| crystal | space group | case | functional | remark | result | measured |
|---|---|---|---|---|---|---|
| CoPtNi₆ | P-6m2 | neutral cobalt-on-nickel antisite (site 1 of 2), 24-atom cell, chemical potentials of the pure elements | PET-OMat-S (machine-learned potential) | - | formation energy -0.1 eV | - |
| Ta8Ni | I4/mmm | (110) surface, 13.5 Å film | optB88-vdW | - | WF 4.5 eV | - |
| BaSr4Ca8 | C2/m | (100) surface, 12.6 Å film | GGA-PBEsol | - | density of states within about 0.2 eV of the Fermi energy 1.366 states/eV per atom | - |
| Pb3Cd3S5Se | P1 | neutral S-on-Pb antisite (site 2 of 3), 24-atom cell, from the pure elements | SCAN | doubtful: it includes the strain energy of another functional's geometry | formation energy 1.9 eV | - |
| SnGe7Se7Te | Pmm2 | neutral Ge vacancy (site 1 of 5), 32-atom cell, from the pure elements | GGA-PBEsol | - | formation energy 0.5 eV | - |
| TaPt | Pmma | (001) surface, 9.9 Å film | GGA-PBEsol | - | calculated band gap 0.0 eV | bulk TaPt (phase not stated): band gap = 0 eV (a metal, no gap) |
| Sr4PbO5 | I4 | - | DD-r2SCANH | - | calculated largest gap near EF 4.610 eV; calculated E_LUMO − E_HOMO 4.610 eV | - |
| Hf₃PTe₃ | P2₁/m | neutral vacancy on the hafnium sublattice (12-fold site), 28-atom cell, chemical potentials of the pure elements | GGA-PBEsol | - | formation energy 2.9 eV | - |
| Ca₄Pd₂N | I4/mmm | hydrogen replacing nitrogen, 1/5 substitution | r2SCAN+rVV10 | - | substitution energy 0.9 eV | - |
| Nb₅Se₄ | I4/m | - | GFN1-xTB (tight binding) | - | density of states within about 0.4 eV of the Fermi energy 1.452 states/eV per atom | - |
| CuSnSbSe3 | P21/m | (010) surface, 10.0 Å film | HISS | doubtful: it includes the strain energy of another functional's geometry | γ_surf 0.2 J m-2 | - |
| anorpiment (As₂S₃) | - | bromine replacing sulfur (site 5 of 6), 1/24 substitution | HSE06+D3(BJ) | doubtful: it includes the strain energy of another functional's geometry | substitution energy 0.6 eV | - |